Calculated properties

LiRuGa2 (Fm-3m), r2SCAN structure; PBEsol + Boltzmann transport with a constant mean free path (remark: the same calculation in r2SCAN missed its lab check; the mean Hall coefficient's sign depends on the scattering that is assumed); ordinary weak-field Hall coefficient at 295 K (negative if electron-like): -0.579 ×10⁻¹⁰ m³/C